* wurtzite ZnO [P63mc], Rh on Zn's site, in its lowest form at each charge: HSE06 (remark: not checked against measurements) transition level above the valence band top at a hydrostatic volume change of -1.5% (+1/0) 1.409 eV, transition level above the valence band top at a hydrostatic volume change of +1.5% (+1/0) 1.481 eV, transition level above the valence band top at -2% biaxial strain in the (001) plane (+1/0) 1.206 eV, transition level above the valence band top at +2% biaxial strain in the (001) plane (+1/0) 1.654 eV, transition level above the valence band top at -1% strain under uniaxial stress along [100] in the most favourable orientation (+1/0) 1.396 eV, transition level above the valence band top at +1% strain under uniaxial stress along [100] in the most favourable orientation (+1/0) 1.460 eV
* the reaction CoH(PF3)4* → CoH(PF3)3* + PF3* on Co/Si-terminated CoSi(100) precovered with 10.2 H per nm², 1.56 nm² cell: harmonic transition-state theory on rev-vdW-DF2 (remark: this method missed its lab check on clean surfaces' barriers; only an estimate, as no saddle converged; may be too fast, as any rise to the separated fragments isn't counted) log10 of the forward rate constant in s⁻¹ (200 °C) -11.6, log10 of the forward rate constant in s⁻¹ (300 °C) -7.6, log10 of the forward rate constant in s⁻¹ (400 °C) -4.9, log10 of the reaction probability per collision from the gas (300 °C, if the layer doesn't block it) -20.6
* amorphous In-Ga-O with In:Ga = 1:2, O atom (bonded to 2 In and 2 Ga; 3.88 Å from the defect) at interstitial H (charge -1; as a hydroxyl; nearest metals Ga at 2.5 Å, In at 2.7 Å, Ga at 3.1 Å, In at 3.2 Å and Ga at 3.2 Å): HSE06 on r2SCAN geometries (remark: such values missed their lab check; a learned potential made the glass; the structure isn't a minimum in HSE06; metals trap two of the electrons, and in HSE06 such forms are almost never as stable as charge +1; includes a lasting rearrangement of the glass) quadrupole coupling C_Q of ¹⁷O -2.08 MHz
* a-SiO₂ slab with a surface OH concentration of 4.1 per nm², reaction O-H* + O-Sn(OH)3* → (O)2Sn(OH)2* + H2O (condensation; following O-H* + SnCl4 → O-SnCl3* + HCl and then O-SnCl3* + H2O → O-SnCl2(OH)* + HCl and then O-SnCl2(OH)* + H2O → O-SnCl(OH)2* + HCl and then O-SnCl(OH)2* + H2O → O-Sn(OH)3* + HCl; the grafted Sn is bonded to one O and one OH of the surface), 1.45 nm² cell: transition-state theory on rev-vdW-DF2//r2SCAN+rVV10 (remark: not checked against measurements; one patch of a glass that a learned potential made; the products lie above the transition state) log10 of the rate constant of crossing the barrier in s⁻¹ (100 °C) 10.1, log10 of the rate constant of crossing the barrier in s⁻¹ (200 °C) 10.6, log10 of the rate constant of crossing the barrier in s⁻¹ (300 °C) 10.9, log10 of the rate constant of crossing the barrier in s⁻¹ (400 °C) 11.1
* HfB₂ [P6/mmm], one F atom captured by the B monovacancy: r2SCAN (remark: not checked against measurements) log10 of the vacancies per host atom needed to trap half of the F (100 °C) -44.3, log10 of the vacancies per host atom needed to trap half of the F (400 °C) -24.8, log10 of the vacancies per host atom needed to trap half of the F (800 °C) -15.7
* amorphous InGaZnO4 of low density (5.53 g/cm³), In atom (neighbours O at 2.12, 2.15 and 2.17 Å; H at 1.78 Å; nearest metal Ga at 3.34 Å; 1.78 Å from the defect) at an O vacancy with one H 2.6 Å away (charge 0; as H on metal; the missing O was bonded to 4 In; the metals nearest to the vacant site are In at 2.1 Å, In at 2.2 Å, In at 2.6 Å, In at 2.7 Å and Ga at 3.6 Å): HSE06 on r2SCAN geometries (remark: a learned potential made the glass; this form is never the stable one in HSE06) net s spin on the atom (in its PAW sphere) 0.024 electrons, net p spin on the atom (in its PAW sphere) 0.062 electrons, net d spin on the atom (in its PAW sphere) 0.008 electrons
* Al₃Zr [I4/mmm], free-standing (101) nanofilm (thickness 0.83 nm), D023 structure, 17 atomic layers, both faces Al-terminated and cut 0.49 Å above the next Al layer, 300 K, current along [1-1-1]: PBEsol + non-self-consistent spin-orbit coupling on rescaled r2SCAN geometries (remark: not checked against measurements) ballistic conductance per width (Fermi level shifted by -0.2 eV) 3.85 G₀/nm, ballistic conductance per width (Fermi level shifted by -0.1 eV) 3.44 G₀/nm, ballistic conductance per width (Fermi level shifted by +0.1 eV) 3.44 G₀/nm, ballistic conductance per width (Fermi level shifted by +0.2 eV) 3.79 G₀/nm
* the aqueous cleavage of the Si-N bond of Si(CH3)3-NHSiH3 (a cluster model of SiCN) by H2F3⁻, 3 further explicit waters, etchant at 1 mol/L, direct path with no adduct: r2SCAN-D4/SMD//B3LYP-D4 (remark: this method missed its lab check) Gibbs energy of the reactant complex relative to the separated reactants (25 °C) 13.8 kJ/mol, Gibbs energy of the transition state relative to the separated reactants (Si-F forms, Si-N breaks and H transfer, 25 °C) 54.2 kJ/mol, Gibbs energy of the product complex relative to the separated reactants (25 °C) -14.2 kJ/mol
* the reaction SiH2Cl2* → SiH2Cl* + Cl* on Si-terminated CoSi2(111) precovered with 2.7 Me-amd per nm², 1.49 nm² cell, Me-amd: N,N'-dimethylacetamidinate: RPBE//rev-vdW-DF2 (remark: the layer has a lower arrangement that the search missed; the barrier may be too low, as DFT didn't follow the whole path; any barrier to entering the layer is left out) energy of the transition state relative to the gas-phase reactant 0.82 eV
* a free-standing (112) film of 8 cation layers cut from tetragonal (P42/nmc) HfO2, indexed on a 3.6 × 3.6 × 5.2 Å cell, with 3 NH3 taken up on each face per 36 Å² cell: r2SCAN on r2SCAN+rVV10 geometries (remark: not checked against measurements; the film left that phase as it relaxed, and what it became depends on the search) excess energy per surface area (mean of both faces, relative to the crystal and free NH3 at 0 K) 0.000 J/m²
* one Se atom on free-standing graphene with a divacancy whose 4 rim atoms each carry one H: transition-state theory on RPBE-D3(0) on r2SCAN+rVV10 geometries (remark: not checked against measurements; the atom probably desorbs more easily than it passes; rough, by a factor of ten or more; no tunnelling) log10 of the rate of crossing the barrier through the sheet in s⁻¹ (from where it lands, 25 °C) -24.5, log10 of the rate of crossing the barrier through the sheet in s⁻¹ (from where it lands, 400 °C) -4.1
* m-ZrO₂, substitutional chlorine on the oxygen site neighboring substitutional fluorine on the oxygen site (Cl_O–F_O), charge +1, spin 1/2, on the O site with 3 Zr at a mean 2.09 Å and the O site with 3 Zr at a mean 2.09 Å, about C1 symmetry, nucleus: O with 4 Zr at 2.11 to 2.29 Å, 2.11 Å from the atom with the most spin: PBEsol on HSE06 geometries isotropic ¹⁷O hyperfine coupling a 2.42 MHz, axial ¹⁷O hyperfine coupling b (A∥ = a + 2b) -6.84 MHz, quadrupole coupling eQVzz/h of ¹⁷O -0.46 MHz, net spin on the atom (in its Voronoi cell) 0.072 electrons
* interstitial H near the interface of HfO2 on In-terminated InP(001), 0.5 Å into the amorphous HfO2 from interface 2, the lower cation-terminated (001) face of InP against HfO2, bonded to 1 H at charge +1, bonded to 1 Hf + 1 In at charge -1: TASK (remark: one site in one model; shallow levels aren't counted; the defect moves or rebonds away from this site) stable charge across the gap of InP 1 e
* aqueous-phase Nb–N bond scission by F⁻ in the model cluster NbO(OH)₂-NHNbO(OH)₂ for the oxidised surface of niobium nitride, 3 further explicit waters, etchant at 1 mol/L, a path on which the metal first binds the new group: PBE0-D3(BJ)/SMD//B3LYP-D4 (remark: this method missed its lab check; the change with temperature is unreliable; the metal has fewer neighbors than in many solids, so may react far more easily than its film; the metal may hold too few waters; ωB97M-V's barriers on metals are below measured ones; forms with a further bridge, which can be much lower, were left out) log10 of the Eyring rate per bond in s⁻¹ (80 °C, 1 mol/L of etchant) 8.7
* the gas-phase dissociation V(NCO)4⁻ → V(NCO)3⁻ + NCO: ωB97M-V//ωB97X-D3(BJ) (remark: not checked against measurements; far from the other functionals) dissociation energy at 0 K 4.32 eV
* amorphous Ga-Zn-O with Ga:Zn = 5:1, O atom (bonded to 4 Ga; 3.78 Å from the defect) at an O vacancy holding two H (charge +2; as one H on metal and a hydroxyl; the missing O was bonded to 3 Ga; nearest metals Ga at 1.8 Å, Ga at 2.0 Å, Ga at 2.2 Å, Ga at 3.1 Å and Zn at 3.6 Å): r2SCAN (remark: such values missed their lab check; a learned potential made the glass) quadrupole coupling C_Q of ¹⁷O 1.80 MHz, field-gradient asymmetry η 0.82